At the r2SCAN level, an O atom (bonded to 2 In and 1 Zn at 2.00 to 2.08 Å) in a-InGaZnO4 (low density, 5.24 g/cc) (undefected host, quenched structure no. 8) (remark: such values missed their lab check; a learned potential made the glass) shows a ¹⁷O quadrupolar coupling constant C_Q of 6.03 MHz and an EFG tensor asymmetry of 0.37.